{"formula": "Ni₅O₆", "sg": "C2/m", "case": "for T = 600 K", "xc": "r²SCAN+U", "cubic forces at classical thermal displacements percent of harmonic": 23, "four phonon percent of heat carrying phonons scattering": 9, "tunnelling percent of conductivity": 10}
{"formula": "Sr₃(BO₃)₂ (strontium orthoborate)", "sg": "R-3c", "xc": "r2SCAN meta-GGA", "rms displacement along one axis (B, 0 K) [pm]": 5.5, "rms displacement along one axis (B, 300 K) [pm]": 9.1, "rms displacement along one axis (O, 0 K) [pm]": 6.1, "rms displacement along one axis (O, 300 K) [pm]": 10.6, "rms displacement along one axis (Sr, 0 K) [pm]": 4.1, "rms displacement along one axis (Sr, 300 K) [pm]": 9.4}
{"formula": "CaZnO₂", "sg": "Pnma", "xc": "r2SCAN meta-GGA", "strongest Raman line [cm-1]": 432, "strongest Raman line percent of area": 33, "strongest Raman line efficiency [×10⁻⁹ per cm per sr]": 77, "total Raman efficiency [×10⁻⁹ per cm per sr]": 230, "mean electronic permittivity": 4.02}
{"formula": "KMgAs", "sg": "P4/nmm", "xc": "r²SCAN+rVV10", "remark": "without LO-TO splitting", "highest zone-center phonon [cm⁻¹]": 303}